Computed values

HISS predicts that a Pt_Si-As_Si pair in Si-I (spin magnetic moments of 1 and 2 μB in charge states 0 and -1, respectively) (remark: the spin is unsure; such values missed their lab check) has an emission width at 0 K (hole capture at charge -1) of 0.13 eV.
DD-r2SCAN predicts that Ti_C in cubic C (Fd-3m) (spin magnetic moments of 0 and 1 μB in charge states 0 and -1, respectively) (remark: such values missed their lab check) has an emission width at 0 K (electron capture at charge 0) of 0.20 eV.
DD-r2SCAN gives a Mg_Si-Mg_Si pair in 4H-SiC (both on k sites of Si, spin moment 2 μB in charge state -2 and 1 μB in charge state -3) (remark: the spin is unsure; the pair isn't bound at some charges; such values missed their lab check) an emission width at 0 K (electron capture at charge -2) of 0.43 eV and an emission width at 0 K (hole capture at charge -3) of 0.27 eV.
DFT-HSE06 gives a V_N-Ca_Al pair in wurtzite AlN (P63mc) (spin magnetic moments of 0 and 1 μB in charge states 0 and -1, respectively) (remark: such values missed their lab check) an emission width at 0 K (hole capture at charge -1) of 0.53 eV.
HISS predicts that a H_i-Nb_Hf pair in m-HfO2 (net spin moment: 1 μB for charge -1, 2 μB for charge -2, metastable defect configuration for charge -1) (remark: the pair isn't bound at some charges; the host also self-traps holes; such values missed their lab check) has an emission width at 0 K (hole capture at charge -2) of 0.58 eV.
DFT-HSE06 predicts that a H_i-F_O pair in HfZrO4 (Pc) (O position, neighbour shell 1 Hf + 2 Zr averaging 2.11 Å, spin moment 0 μB at q = 0, 1 μB at q = -1) (remark: one charge is never the lowest (negative U); the host also self-traps holes; such values missed their lab check) has an emission width at 0 K (hole capture at charge -1) of 0.45 eV.
DFT-HSE06 predicts that Tc on Zr's site in monoclinic ZrO2 (P21/c) (net spin 2 μB at charge +1 and 3 μB at charge 0) (remark: such values missed their lab check) has an emission width at 0 K (electron capture at charge +1) of 0.59 eV.
DFT-HSE06 gives Ge on Al's site in alpha-Al2O3 (R-3c) (net spin 1 μB at charge -2 and 0 μB at charge -3) (remark: one charge is never the lowest (negative U); such values missed their lab check) an emission width at 0 K (hole capture at charge -3) of 0.61 eV.
DFT-HSE06 predicts that F on O's site next to Sn on Si's site in α-quartz SiO2 (P3221) (net spin 0 μB at charge +1 and 1 μB at charge 0, in a metastable form at charge +1) (remark: it has rearranged away from the named sites; such values missed their lab check) has an emission width at 0 K (electron capture at charge +1) of 0.56 eV and an emission width at 0 K (hole capture at charge 0) of 0.55 eV.